Simulation summary

bcc Li(100) on top of cubic LaCd(100), fit 3; r2SCAN+rVV10; work per unit area to separate the interface into two free surfaces: 1.42 J/m^2; minimum interfacial distance: 2.58 Å; contact potential difference (CPD): -0.836 eV
cubic ZrC(100)/hexagonal Nd2O3(0001); r2SCAN+rVV10 with HSE06 band edges (remark: this method failed a lab check: a barrier's change between two metals on one substrate; 4f levels left out); electron barrier height: 2.36 eV; hole barrier height: 2.92 eV
Fm-3m TaN(100) on I4/mmm Ba3In2O6(001); r2SCAN+rVV10 with HSE06 band edges (remark: this method failed a lab check: a barrier's change between two metals on one substrate); electron barrier height: 0.0740 eV; hole barrier height: 2.04 eV
bilayer with Mo0.25W0.75S2 on top of PtS2; HSE06 with r2SCAN's spin-orbit shift; calculated energy gap of PtS2: 2.62 eV; calculated energy gap of Mo0.25W0.75S2: 2.05 eV
Fd-3m LaNi2(110) on R-3c LaCuO3(01-12); r2SCAN+rVV10; minimum interfacial distance: 1.78 Å; contact potential difference (CPD): -3.74 eV
rutile IrO2(110) on top of trigonal PtSe2(0001); r2SCAN+rVV10; work per unit area to separate the interface into two free surfaces: 0.824 J/m^2; minimum interfacial distance: 1.84 Å; contact potential difference (CPD): 1.17 eV
tetragonal Ba2PbO4(001) on cubic BaSnO3(110), fit 3; r2SCAN+rVV10 with HSE06 band edges; barrier height for holes going from Ba2PbO4 to BaSnO3: 1.34 eV; barrier height for electrons going from BaSnO3 to Ba2PbO4: 1.17 eV
P6222 NbGe2(0001) on Pm-3m PdCu3(100), fit 3; r2SCAN+rVV10; work per unit area to separate the interface into two free surfaces: 3.50 J/m^2; minimum interfacial distance: 2.44 Å; contact potential difference (CPD): -0.406 eV